Simulation summary

Ba6ZrS8 (space group Fm-3m), at 600 K / r2SCAN+rVV10 / ω at 50% κ_ph accumulation 29 cm⁻¹ / ω at 90% κ_ph accumulation 85 cm⁻¹
monoclinic AgSnTeO₆ (space group C2/c, #15), 300 K / DFT (r2SCAN) / v_median of heat carriers along the axis of smallest κ 1.3 km s⁻¹ / median lifetime of the phonons responsible for heat conduction along the hardest heat-flow direction 20 ps
cubic CaTeF₆ (space group Fm3̄m, #225) / DFT (r2SCAN) (remark: has imaginary modes) / static dielectric constant 7
KCa12Si4O18(SO4)2F (space group R-3m) / DFT (r2SCAN) / specific heat at constant volume at 298 K 0.731 J/g·K
rhombohedral ScCl₃ (scandium chloride) (space group R3̄, #148), 300 K / r2SCAN+rVV10 / ω at 50% κ_ph accumulation 47 cm⁻¹ / ω at 90% κ_ph accumulation 124 cm⁻¹
orthorhombic PtF₄ (platinum fluoride) (space group Fdd2, #43), conduction electrons / HSE06+SOC (remark: The electrons are so heavy that they may hop rather than move in bands, which the calculation assumes) / absolute Seebeck coefficient S(T = 600 K) at doping level N = 1e+18 cm⁻³ -832 uV/K / absolute Seebeck coefficient S(T = 600 K) at doping level N = 1e+19 cm⁻³ -634 uV/K / absolute Seebeck coefficient S(T = 600 K) at doping level N = 1e+20 cm⁻³ -435 uV/K / absolute Seebeck coefficient S(T = 600 K) at doping level N = 1e+21 cm⁻³ -234 uV/K
Cs2VF4 (space group I4/mmm) / r2SCAN+U / mean onsite force constant of the cesium atoms 47 N/m / mean onsite force constant of the vanadium atoms 224 N/m / mean onsite force constant of the fluorine atoms 73 N/m
monoclinic MnRh₂Te₂Se₂ (space group C2/m, #12), 300 K / DFT (r2SCAN) / median v_g of heat-carrying phonons along the κ_max direction 1.6 km s⁻¹ / median relaxation time τ of the heat carriers in the direction of maximum thermal conductivity 6.8 ps
tetragonal Hf₂ZrPd₄Sb₄ (hafnium zirconium palladium antimonide) (space group I4̄2m, #121), 600 K / DFT (r2SCAN) / median mean free path (MFP) of heat-conducting phonons 43 nm / thermal-conductivity-weighted median phonon group velocity 2.2 km s⁻¹ / median phonon lifetime (heat-carrying modes) 17 ps
monoclinic BiCuO₂ (bismuth copper oxide) (space group P2₁/m, #11) / r2SCAN+rVV10 (remark: without LO-TO splitting) / highest Γ-point phonon frequency 648 cm⁻¹
MoSi2-type Ti₂Zn / DFT (r2SCAN) / total e–ph coupling constant 0.61 / proportion of the total e-ph coupling strength λ carried by the three lowest-lying branches 49 % / T_c 3.0 K / anisotropic T_c 3.5 K / McMillan superconducting critical temperature 3.4 K / critical temperature T_c estimated with the Allen–Dynes equation 3.5 K
cubic Cu₃AsO₄ (space group P4̄3m, #215), mobile holes (h⁺) / r2SCAN+SOC (remark: The undoped crystal's own electrons and holes change the coefficient by 10 μV/K or more up to 10²¹ per cm³ at 300 K, up to 10²¹ at 600 K and up to 10²¹ at 900 K, and the second set's often at heavier doping and lower temperature too. Those values, of which some even have their sign reversed, hang on the overlap, and on giving electrons and holes the same relaxation time. r2SCAN can close a real gap. HSE06 gives these bands a gap of 0.36 eV) / absolute Seebeck coefficient S(T = 900 K) at doping level N = 1e+18 cm⁻³ -24 uV/K / absolute Seebeck coefficient S(T = 900 K) at doping level N = 1e+19 cm⁻³ -24 uV/K / absolute Seebeck coefficient S(T = 900 K) at doping level N = 1e+20 cm⁻³ -23 uV/K / absolute Seebeck coefficient S(T = 900 K) at doping level N = 1e+21 cm⁻³ -16 uV/K
tetragonal Fe₃VSe₄ (iron vanadium selenide) (space group P4̄, #81), 600 K / DFT (r2SCAN) / cubic anharmonicity of the forces at classical thermal amplitudes as a percentage of the harmonic term 29 / 4ph percentage of the scattering rate of heat-carrying modes 26 / 100 × κ_C/(κ_P + κ_C) 3
AuSc3O6 (space group P-1) / DFT (r2SCAN) / u_rms(Au) along a at 298 K 0.061 Å / rms displacement of Au along the b axis at 298 K 0.051 Å / u_rms of Au along c at 298 K 0.056 Å / u_rms(Sc) along a at 298 K 0.062 Å / rms displacement of Sc along the b axis at 298 K 0.069 Å / u_rms of Sc along c at 298 K 0.073 Å
hexagonal intermetallic Sr₂Mg₁₇ (space group P6₃/mmc, #194) / DFT (r2SCAN) / ΔE_f -0.1 eV per atom
tetragonal intermetallic MoRh₂Zn (space group P4/mmm, #123) / DFT (r2SCAN) / resistivity ρ_a at T = 300 K 12 μΩ cm / resistivity ρ_c at T = 300 K 12 μΩ cm